r²SCAN predicts that W2PtAl3 (R-3m) has a lattice parameter a of 5.085 Å, a lattice constant c of 11.76 Å, a density ρ of 12.18 g/cm3, an avg. NN distance r_NN of 2.545 Å and an average nearest-neighbor distance around W (CN = 16) of 2.961 Å.